{"formula": "FePtCu", "sg": "Imm2", "case": "spins up-up-down", "xc": "DFT (r2SCAN)", "density of states within about 0.4 eV of the Fermi level [states/eV per atom]": 0.644, "spin polarisation near the Fermi level [%]": -10.81, "largest spin moment on one atom [μB]": 3.233, "energy relative to the parallel start [meV per Fe atom]": 180.1}
{"formula": "La6GdSe8", "sg": "Fm-3m", "case": "biaxially strained by -1.2% in the (001) plane", "xc": "DFT (PBEsol)", "density of states within about 0.4 eV of the Fermi level [states/eV per atom]": 0.806, "largest spin moment on one atom [μB]": 6.875, "energy relative to the unstrained cell [meV/atom]": 4.653, "mean in-plane stress, positive in tension [GPa]": -2.246}
{"formula": "RuCo3Si8", "sg": "Cmmm", "case": "at 12 GPa", "xc": "DFT (PBEsol)", "density of states within about 0.4 eV of the Fermi level [states/eV per atom]": 0.378}
{"formula": "Ti4Ru3", "sg": "R-3", "xc": "DFT (r2SCAN)", "density of states within about 0.4 eV of the Fermi level [states/eV per atom]": 0.654}
{"formula": "Zr8In4Al3Ga", "sg": "I4/mmm", "xc": "DFT (PBEsol)", "density of states within about 0.4 eV of the Fermi level [states/eV per atom]": 0.638}
{"formula": "ordered SnS0.25Se1.5Te0.25", "sg": "P3m1", "case": "[11-20] axis strained uniaxially by +4.5%", "xc": "DFT (LDA)", "density of states within about 0.4 eV of the Fermi level [states/eV per atom]": 0.180}
{"formula": "CaMg2CrSe4", "sg": "Fmmm", "xc": "DFT (PBEsol)", "remark": "not the ground state; doubtful: it relaxed to a cell whose proportions differ from the given one's by over 8%", "density of states within about 0.4 eV of the Fermi level [states/eV per atom]": 0.274, "largest spin moment on one atom [μB]": 3.462}
{"formula": "InAs (indium monoarsenide)", "sg": "Cmcm", "xc": "hybrid DFT (HSE06)", "density of states within about 0.4 eV of the Fermi level [states/eV per atom]": 0.302}